Simulation summary

amorphous multicomponent oxide with In, Ga and Zn cations in a mole ratio of 3:1:2, In atom (bonded to 6 O; 2.68 Å from the defect) at interstitial H (charge +1; as a hydroxyl; nearest metals Ga at 2.3 Å, In at 2.7 Å, In at 2.7 Å, In at 2.9 Å and In at 2.9 Å) / r2SCAN meta-GGA (remark: such values missed their lab check, which had only other elements; a learned potential made the glass; includes a lasting rearrangement of the glass) / ¹¹⁵In nuclear quadrupole coupling constant (C_Q): 203 MHz / EFG asymmetry parameter η: 0.47
amorphous oxide of In and Ga in the atomic ratio 1:5, In atom (bonded to 5 O; 2.56 Å from the defect) at interstitial H (charge +1; as a hydroxyl; nearest metals Ga at 2.4 Å, In at 2.6 Å, Ga at 2.7 Å, Ga at 2.9 Å and Ga at 3.0 Å) / r2SCAN meta-GGA (remark: such values missed their lab check, which had only other elements; a learned potential made the glass) / ¹¹⁵In nuclear quadrupole coupling constant (C_Q): 184 MHz / EFG asymmetry parameter η: 0.84
amorphous oxide of In and Ga in the atomic ratio 3:1, In atom (bonded to 6 O; 3.57 Å from the defect) at interstitial H (charge -1; as H on metal; nearest metals Ga at 1.6 Å, In at 2.3 Å, In at 3.0 Å, Ga at 3.4 Å and In at 3.5 Å) / HSE06 on r2SCAN geometries (remark: such values missed their lab check, which had only other elements; a learned potential made the glass; usually not the lowest form at this charge; includes a lasting rearrangement of the glass) / ¹¹⁵In nuclear quadrupole coupling constant (C_Q): 202 MHz
amorphous In-Ga-Zn oxide (In:Ga:Zn = 2:1:1), In atom (bonded to 5 O and 1 H; to 6 O without the defect; 1.91 Å from the defect) at interstitial H (charge -1; as H on metal; nearest metals In at 1.8 Å, In at 1.9 Å, Zn at 2.7 Å, Zn at 3.0 Å and In at 3.2 Å) / HSE06 on r2SCAN geometries (remark: such values missed their lab check, which had only other elements; a learned potential made the glass; usually not the lowest form at this charge) / ¹¹⁵In nuclear quadrupole coupling constant (C_Q): -150 MHz
amorphous In2O3, In atom (bonded to 6 O; 2.86 Å from the defect) at an O vacancy holding two H (charge +2; as one H on metal and a hydroxyl; the missing O was bonded to 3 In; nearest metals In at 2.2 Å, In at 2.3 Å, In at 2.4 Å, In at 3.2 Å and In at 3.2 Å) / r2SCAN meta-GGA (remark: such values missed their lab check, which had only other elements; a learned potential made the glass) / ¹¹⁵In nuclear quadrupole coupling constant (C_Q): 196 MHz / EFG asymmetry parameter η: 0.85
amorphous In-Ga oxide (In:Ga = 2:1), In atom (bonded to 6 O; 3.17 Å from the defect) at interstitial H (charge -1; as H on metal; nearest metals In at 1.9 Å, In at 2.3 Å, Ga at 3.0 Å, Ga at 3.1 Å and In at 3.2 Å) / r2SCAN meta-GGA (remark: such values missed their lab check, which had only other elements; a learned potential made the glass; usually not the lowest form at this charge) / ¹¹⁵In nuclear quadrupole coupling constant (C_Q): 205 MHz / EFG asymmetry parameter η: 0.42
a-InGaZnO4 at a low density of 5.53 g/cm³, In atom (bonded to 4 O and 1 H; to 5 O without the defect; 1.92 Å from the defect) at an O vacancy with one H 3.2 Å away (charge -1; as H on metal; the missing O was bonded to 3 In and 1 Ga; the metals nearest to the vacant site are Zn at 1.4 Å, In at 1.8 Å, In at 2.3 Å, Ga at 3.0 Å and Ga at 3.5 Å) / r2SCAN meta-GGA (remark: such values missed their lab check, which had only other elements; a learned potential made the glass; metals trap two of the electrons, and in HSE06 such forms are almost never as stable as charge +1; includes a lasting rearrangement of the glass; the sign means little, as η is near 1) / ¹¹⁵In nuclear quadrupole coupling constant (C_Q): 235 MHz / EFG asymmetry parameter η: 0.92
amorphous multicomponent oxide with In, Ga and Zn cations in a mole ratio of 2:3:1, In atom (bonded to 5 O; 2.20 Å from the defect) at an O vacancy (charge +2; the missing O was bonded to 3 In; nearest metals In at 2.2 Å, In at 2.4 Å, In at 2.7 Å, Ga at 2.8 Å and Zn at 3.3 Å) / r2SCAN meta-GGA (remark: such values missed their lab check, which had only other elements; a learned potential made the glass) / ¹¹⁵In nuclear quadrupole coupling constant (C_Q): 213 MHz / EFG asymmetry parameter η: 0.80